According to HSE06, a neutral native oxygen interstitial ($\mathrm{O_{i}}$) in tetragonal Ca$_4$La$_2$As$_3$O$_2$ (space group I4/mmm) (44-atom supercell) (remark: doubtful) has a density of electronic states g(E) within roughly 0.4 eV on either side of the Fermi level of 0.117 states/eV per atom. According to r2SCAN, a neutral Zn interstitial in La5Zn3 (space group P4/mmm) (32-atom cell) has a density of electronic states g(E) within roughly 0.4 eV on either side of the Fermi level of 0.969 states/eV per atom. According to optPBE-vdW, an antimony-for-copper substitution ($\mathrm{Sb_{Cu}}$) in orthorhombic SrCu$_2$O$_3$ (space group Cmmm) (substitution level 1/12) has a density of electronic states g(E) within roughly 0.4 eV on either side of the Fermi level of 0.296 states/eV per atom. According to HSE06, trigonal NiCu$_2$ (space group P-3m1) (remark: doubtful: it includes the strain energy of another functional's geometry) has a formation enthalpy of 0.10 eV atom⁻¹. At the HSE06 level, a hafnium-for-calcium substitution ($\mathrm{Hf_{Ca}}$) in orthorhombic Ca$_2$Pd$_2$Si (space group Fdd2) (substitution level 1/12) shows a substitution energy E$_{sub}$ of 1.61 eV. According to LDA, the (110) facet of tetragonal ordered AlP$_{0.5}$Sb$_{0.5}$ (space group I-42d) (4.1-Å-thick slab) has an electron affinity (EA) of 3.97 eV. According to HSE06, orthorhombic Sr$_3$Sn$_5$ (space group Cmcm) has a density of electronic states g(E) within roughly 0.4 eV on either side of the Fermi level of 0.349 states/eV per atom. At the PBEsol level, a (101) thin film of Nb$_2$Pt (roughly 12 Å in thickness, outermost Nb sites occupied by V) shows a mean NN distance of 2.618 angstrom, a thickness between the outermost atoms of 10.08 angstrom and a first-neighbor distance from a substitutional site to the film's host atoms of 2.507 angstrom. According to HSE06, an yttrium-for-strontium substitution ($\mathrm{Y_{Sr}}$) in tetragonal SrMg$_6$Al$_2$ (space group P4/mmm) (substitution level 1/4) has a density of electronic states g(E) within roughly 0.4 eV on either side of the Fermi level of 0.347 states/eV per atom. At the r2SCAN+SOC level, the (100) surface of HfZrTi2As2 (space group I4mm) (5.6 Å film) shows a density of electronic states g(E) within roughly 0.2 eV on either side of the Fermi level of 1.251 states/eV per atom. According to HSE06, the (11-20) facet of trigonal Ga$_2$Al$_2$P$_3$As (space group P3m1) (7.8-Å-thick slab) has a mean NN distance of 2.339 angstrom, a separation of the film's two opposite outermost atomic planes of 6.513 angstrom and a minimum nearest-neighbour distance of 2.297 angstrom. According to HSE06, the (110) facet of cubic NbNiSn (space group F-43m) (10.5-Å-thick slab) (remark: doubtful: it includes the strain energy of another functional's geometry) has a surface formation energy of 1.53 J/m^2.